Formula  Case  Theory  Remark  Result
the transition state of the gas-phase protolysis TaBr5 + CH3CH2OH → Ta(CH3CH2O)Br4 + HBr  singlet path  ωB97X-D3(BJ)  -  breaking Ta–Br bond length 2.84 Å; MBO of the breaking Ta–Br bond 0.49; breaking H–O bond length 1.44 Å; MBO of the breaking H–O bond 0.20; forming Ta–O bond length 1.97 Å; Mayer bond order of the developing tantalum–oxygen bond 0.89
the reaction Al(CH3)3Cl* + TiCl3* → Al(CH3)2Cl* + Ti(CH3)Cl3* on Al-terminated Al3Ti(110)  -  harmonic transition-state theory on rev-vdW-DF2  this method missed its lab check on barriers; an adsorbate has partly split; the path's real top is probably higher; only an estimate, as no saddle converged  log10(k<sub>rev</sub>/s⁻¹) at 300 °C, per site at unit coverages 7.8
interstitial B at the metastable form of the coincidence interface of RuAl(110) with O-terminated α-quartz SiO2(0001)  one solute atom per 1.26 nm², matched at 10:6 surface cells, rotated by 0°, SiO2 strained by 1.1% and -1%  r²SCAN  this method missed its lab check; an idealized interface, with no sites tried inside the SiO2; the partner has distorted; the clean interface may be only metastable; it's nearly two separate defects in one place; may depend strongly on the coverage; may not be fully relaxed; the host has moments that may be an artifact; the interface was relaxed in a higher electronic state; the conductor would break within itself first; the fracture surfaces are metastable; the bare oxygen-rich face may have a lower form  ΔW<sub>sep</sub> per solute atom (Rice-Wang), solute on the RuAl fracture surface, negative for embrittlement -0.01 eV; ΔW<sub>sep</sub> (solute on the RuAl fracture surface) 0.00 J m-2
the first intermediate in the aqueous cleavage of the Si-Sb bond of SiH2(OH)-SbH2 (a cluster model of antimony-doped silicon) by acid hydrolysis with H3O⁺  3 further explicit waters, etchant at 1 mol/L, associative path; at this point: with the bond whole  ωB97M-V/SMD//B3LYP-D4  -  WBI(Si–Sb_leaving) 0.83; net atomic charge of the silicon centre from intrinsic atomic orbitals 0.99 e; IAO charge q(Sb) of the leaving atom 0.78 e